Computed values

BaMgH4 [Cmcm], (110) surface, 7.9 Å film by HISS -> ionisation energy 4.29 eV